| Compound | System | Functional | Bond order (Wiberg) of the Ti–O linkage to the departing fragment | IAO charge on the central Ti atom [e] | q_IAO(leaving O) [e] |
|---|---|---|---|---|---|
| first intermediate in the aqueous cleavage of the Ti-O bond of TiF3-OSi(OH)3 (a cluster model of a silicate of Ti) by HF | 3 further explicit waters, etchant at 1 mol/L, a path on which the metal first binds the new group; at this point: with the bond whole and a new group other than water on the metal | ωB97M-V/SMD//B3LYP-D4 | 0.94 | 1.62 | -0.86 |